Computed values

Task: estimate the an optimally tuned hybrid (PBE-based, with a spin-orbit correction) result for BaBiO₂I (Cmcm).
Answer: computed excess of the least direct gap over the band gap, by the optimally tuned hybrid 0.18 eV